Simulation summary

| compound | symmetry | theory | difference between the lowest direct and fundamental band gaps (E_dir − Eg) in DD-r2SCANH [eV] |
|---|---|---|---|
| NbSbO₄ | Pbcn, No. 60 | DD-r2SCANH with spin-orbit coupling | 0.00 |
| CsSbCl4 | P2/c | DD-r2SCANH with spin-orbit coupling | 0.09 |
| CdAl₄P₄Se | R3m, No. 160 | DD-r2SCANH with spin-orbit coupling | 0.90 |
| CdBeTe2 | I-42d | DD-r2SCANH with spin-orbit coupling | 0.03 |
| Cd₃SiO₅ | P4/nmm, No. 129 | DD-r2SCANH with spin-orbit coupling | 0.00 |
| GeSi₇ | P4̄3m, No. 215 | DD-r2SCANH with spin-orbit coupling | 0.00 |
| CsBiSiS₄ | P2₁/c, No. 14 | DD-r2SCANH with spin-orbit coupling | 0.04 |
| Li2CdGeO4 | Pmn21 | DD-r2SCANH with spin-orbit coupling | 0.13 |
| Rb₂NaZn₂H₅C₄O₁₄ | P2₁/c, No. 14 | DD-r2SCANH with spin-orbit coupling | 0.00 |
| Pb₂ZrTiO₆ | I4mm, No. 107 | DD-r2SCANH with spin-orbit coupling | 0.46 |
| CuBC4N4 | P-43m | DD-r2SCANH with spin-orbit coupling | 0.14 |
| Ba₃Sn₂O₇ | I4/mmm, No. 139 | DD-r2SCANH with spin-orbit coupling | 0.27 |
| Ca₃GeSi₂O₉ | P1̄, No. 2 | DD-r2SCANH with spin-orbit coupling | 0.15 |
| Mg₂Ti₃O₈ | P6₃mc, No. 186 | DD-r2SCANH | 0.12 |
| GaSe₂ | P1̄, No. 2 | DD-r2SCANH with spin-orbit coupling | 0.02 |
| corundum-type Mg₄Nb₂O₉ | - | DD-r2SCANH with spin-orbit coupling | 0.00 |